Q: What does HSE06 on r²SCAN geometries give for C_i at the undissociated 60° dislocation core in Si (silicon) in Fd-3m (Burgers vector 1/2⟨110⟩, line along ⟨110⟩, glide plane (111), core structure: glide set, with a 5/7 ring and its core atoms paired along the line, one defect per 15.4 Å of line) (remark: the same calculation in r2SCAN missed its lab check)?
A: The E$_{b}$ to the dislocation (E$_{b}$ > 0 attractive), E$_{F}$ − E$_{VBM}$ = 0.23 eV is 1.85 eV and the E$_{b}$ to the dislocation (E$_{b}$ > 0 attractive), E$_{F}$ − E$_{VBM}$ = 0.73 eV is 1.94 eV.